monoclinic NbAl6 (C2/m, No. 12), +1.6% uniaxial strain along [001], other dimensions held; r2SCAN meta-GGA; electronic density of states near the Fermi level (within about 0.2 eV): 0.453 states/eV per atom; strain-induced change in total energy: 2.654 meV per atom; applied uniaxial stress (σ > 0 for tension): 3.279 GPa
TiMo2S6 (Cm), +2% biaxial strain in the (100) plane; rev-vdW-DF2; electronic density of states near the Fermi level (within about 0.2 eV): 0.412 states/eV per atom; strain-induced change in total energy: 4.747 meV per atom; average in-plane stress (tensile positive): 2.094 GPa
In2Se (C2/m), +2.4% biaxial strain in the (100) plane; HSE06 hybrid DFT; electronic density of states near the Fermi level (within about 0.2 eV): 0.102 states/eV per atom
TiAlMo5 (Fmm2); rev-vdW-DF2; electronic density of states near the Fermi level (within about 0.2 eV): 0.731 states/eV per atom
hexagonal VS2 (P63mc, No. 186); HSE06+D3(BJ); electronic density of states near the Fermi level (within about 0.2 eV): 0.428 states/eV per atom
orthorhombic Au2Ag6Bi (Immm, No. 71), +1.5% shear strain between [100] and [001]; r2SCAN meta-GGA (remark: doubtful); electronic density of states near the Fermi level (within about 0.2 eV): 0.245 states/eV per atom
FeB-type TiB; r2SCAN+SOC; electronic density of states near the Fermi level (within about 0.2 eV): 0.458 states/eV per atom
tetragonal SrNiCoSn2 (P4/nmm, No. 129), -0.5% biaxial strain in the (001) plane; r2SCAN meta-GGA; electronic density of states near the Fermi level (within about 0.2 eV): 0.854 states/eV per atom; strain-induced change in total energy: 0.365 meV per atom; average in-plane stress (tensile positive): -0.435 GPa
tetragonal Ba2IrO4 (I4/mmm, No. 139), -1% biaxial strain in the (001) plane; rev-vdW-DF2; electronic density of states near the Fermi level (within about 0.2 eV): 0.528 states/eV per atom; strain-induced change in total energy: 2.808 meV per atom; average in-plane stress (tensile positive): -3.145 GPa
cubic Cu3As (Pm-3n, No. 223); r2SCAN meta-GGA (remark: doubtful); electronic density of states near the Fermi level (within about 0.2 eV): 0.212 states/eV per atom
trigonal Cu2Al3 (P-3m1, No. 164), -1.6% biaxial strain in the (10-10) plane; GGA-PBEsol; electronic density of states near the Fermi level (within about 0.2 eV): 0.257 states/eV per atom; strain-induced change in total energy: 4.734 meV per atom; average in-plane stress (tensile positive): -3.307 GPa
Ti4AgAl5 (P4/mmm); DFT-LDA; electronic density of states near the Fermi level (within about 0.2 eV): 0.763 states/eV per atom
rhombohedral NbSnPtSe6 (R3, No. 146), at 1 GPa; HSE06+D3(BJ); electronic density of states near the Fermi level (within about 0.2 eV): 0.268 states/eV per atom
tetragonal CaCo2Ga2 (I4/mmm, No. 139), on the lattice of CaCo2Si2; HISS+SOC; electronic density of states near the Fermi level (within about 0.2 eV): 0.394 states/eV per atom
Ti3Fe4 (I4/mmm); GAM (remark: doubtful); electronic density of states near the Fermi level (within about 0.2 eV): 1.032 states/eV per atom; spin polarization near the Fermi level: -41.42 %; highest spin moment of any atom: 2.366 μ_B
cubic CaIn3 (Pm-3m, No. 221); r2SCAN meta-GGA (remark: doubtful); electronic density of states near the Fermi level (within about 0.2 eV): 0.448 states/eV per atom; mean magnitude of the group velocity on the Fermi surface: 8.728 10⁵ m/s